Calculated properties

amorphous Al2O3 with 7.2 OH per nm², reaction [C6H5N]H* + MoO2Br2 → [C6H5N]MoO2Br* + HBr at a full inhibitor layer of aniline (bound by aniline + OH* → C6H6N* + H2O; 4.5 per nm²), less one molecule per cell,, 1.11 nm² cell, gas at 10 Pa by transition-state theory on HSE06-D3(BJ)//r²SCAN+rVV10 (remark: not checked against measurements; one patch of a glass that a learned potential made; the slab has a lower form; with estimated vibrations) -> common logarithm of the net per-site reaction rate in s⁻¹ at 250 °C, competition from other reactions ignored -3.2, common logarithm of the net per-site reaction rate in s⁻¹ at 400 °C, competition from other reactions ignored -2.7, common logarithm of the net per-site reaction rate in s⁻¹ at 550 °C, competition from other reactions ignored -2.4
Mo(110) (clean surface), reaction MoOCl4 → MoOCl3* + Cl* at a full inhibitor layer of acetylacetone (enol) (bound by Hacac → C5H7O2* + ½ H2; 3.3 per nm²), 1.54 nm² surface unit cell, gas-phase pressure of 10 Pa by transition-state theory on optB88-vdW//r²SCAN+rVV10 (remark: not checked against measurements; a product has no bond to the surface, and might desorb; an unconfirmed saddle; each molecule is taken to wait as the bound ion; the adsorbed precursor is ionized, so this holds only at about one per cell; the product can fall back, so it assumes a further step that takes 1 s; with estimated vibrations) -> common logarithm of the net per-site reaction rate in s⁻¹ at 250 °C, competition from other reactions ignored -5.0, common logarithm of the net per-site reaction rate in s⁻¹ at 400 °C, competition from other reactions ignored -4.2, common logarithm of the net per-site reaction rate in s⁻¹ at 550 °C, competition from other reactions ignored -5.1
Cu(111) (clean surface), reaction [C4H9O3P]H* + Hf(MeCp)2Me(OMe) → [C4H9O3P]Hf(MeCp)2(OMe)* + CH4 (Hf(MeCp)2Me(OMe) = methoxo(methyl)bis(methylcyclopentadienyl)hafnium) at a full inhibitor layer of butylphosphonic acid (bound by BuPO3H2 → PC4H10O3* + ½ H2; 5.4 per nm²), less one molecule per cell,, 1.48 nm² surface unit cell, gas-phase pressure of 10 Pa by transition-state theory on r²SCAN+rVV10 (remark: not checked against measurements; the reference layer relaxed to a lower form; with estimated vibrations) -> common logarithm of the net per-site reaction rate in s⁻¹ at 150 °C, competition from other reactions ignored -21.9, common logarithm of the net per-site reaction rate in s⁻¹ at 250 °C, competition from other reactions ignored -18.4, common logarithm of the net per-site reaction rate in s⁻¹ at 350 °C, competition from other reactions ignored -16.0
amorphous TiO2 with 4.1 OH/nm², reaction O-H* + MoO2Cl2 → O-MoO2Cl* + HCl, 1.46 nm² surface unit cell, gas-phase pressure of 10 Pa by transition-state theory on HSE06-D3(BJ)//r²SCAN+rVV10 (remark: r2SCAN+rVV10 missed its lab check on sticking probabilities; a higher saddle may lie on the way; one patch of a glass that a learned potential made) -> common logarithm of the net per-site reaction rate in s⁻¹ at 150 °C, competition from other reactions ignored 4.3, common logarithm of the net per-site reaction rate in s⁻¹ at 250 °C, competition from other reactions ignored 4.2, common logarithm of the net per-site reaction rate in s⁻¹ at 350 °C, competition from other reactions ignored 4.2, common logarithm of the net per-site reaction rate in s⁻¹ at 450 °C, competition from other reactions ignored 4.1
W(110) (clean surface), reaction C5H13O2Si* + H2O → C5H14O3Si + H* at a full inhibitor layer of trimethoxy(propyl)silane (bound by Si(nPr)(OMe)3 → SiC5H13O2* + CH2O* + ½ H2; 2.0 per nm²), 1.48 nm² surface unit cell, gas-phase pressure of 10 Pa by transition-state theory on r²SCAN+rVV10 (remark: this method missed its lab check on layers' densities and losses; a lower path may exist; other bonds change too; the loss may only thin the layer; the reference surface relaxed to a lower form; with estimated vibrations) -> common logarithm of the net per-site reaction rate in s⁻¹ at 150 °C, competition from other reactions ignored -9.1, common logarithm of the net per-site reaction rate in s⁻¹ at 250 °C, competition from other reactions ignored -7.2, common logarithm of the net per-site reaction rate in s⁻¹ at 350 °C, competition from other reactions ignored -5.9, common logarithm of the net per-site reaction rate in s⁻¹ at 450 °C, competition from other reactions ignored -4.9
amorphous SiO2 with 4.1 OH per nm², reaction O-H* + TiCl4 → O-TiCl3* + HCl at a full inhibitor layer of bis(dimethylamino)dimethylsilane (bound by SiMe2(NMe2)2 + H* → SiC4H12N* + C2H7N; 2.1 per nm²), 1.45 nm² cell, gas at 10 Pa by transition-state theory on r²SCAN+rVV10 (remark: not checked against measurements; one patch of a glass that a learned potential made; the slab has a lower form; with estimated vibrations) -> common logarithm of the net per-site reaction rate in s⁻¹ at 150 °C, competition from other reactions ignored 1.1, common logarithm of the net per-site reaction rate in s⁻¹ at 250 °C, competition from other reactions ignored 0.8, common logarithm of the net per-site reaction rate in s⁻¹ at 350 °C, competition from other reactions ignored 0.6
clean TiN(100), reaction Mo(PhEt)2 → C16H19Mo* + H* (by C-H scission, on the surface's metal atoms; Mo(PhEt)2 = bis(ethylbenzene)molybdenum) at a full inhibitor layer of butanethiol (bound by BuSH → C4H9S* + ½ H2; 5.6 per nm²), 1.78 nm² surface unit cell, gas-phase pressure of 10 Pa by transition-state theory on r²SCAN+rVV10 (remark: not checked against measurements; a structure isn't fully relaxed; from a constrained structure, not a true saddle; its electronic state is in doubt; the final products' energy is unknown; the inhibitors move aside, over an unknown barrier; the reference layer relaxed to a lower form; with estimated vibrations) -> common logarithm of the net per-site reaction rate in s⁻¹ at 150 °C, competition from other reactions ignored -48.4, common logarithm of the net per-site reaction rate in s⁻¹ at 250 °C, competition from other reactions ignored -39.5, common logarithm of the net per-site reaction rate in s⁻¹ at 350 °C, competition from other reactions ignored -33.4
a-Si3N4 with 4.3 NH2/nm² and 4.3 NH/nm², reaction N-H* + WF6 → N-WF5* + HF at a full inhibitor layer of acetylacetone (enol) (bound by Hacac + NH2* → C5H7O2* + NH3; 3.4 per nm²), 1.16 nm² surface unit cell, gas-phase pressure of 10 Pa by transition-state theory on optB88-vdW//r²SCAN+rVV10 (remark: not checked against measurements; a structure isn't fully relaxed; from a constrained structure, not a true saddle; its edge-sharing tetrahedra may be unusually reactive; one patch of a glass that a learned potential made; the final products' energy is unknown; the slab has a lower form; with estimated vibrations) -> common logarithm of the net per-site reaction rate in s⁻¹ at 250 °C, competition from other reactions ignored -31.5, common logarithm of the net per-site reaction rate in s⁻¹ at 400 °C, competition from other reactions ignored -24.3, common logarithm of the net per-site reaction rate in s⁻¹ at 550 °C, competition from other reactions ignored -19.6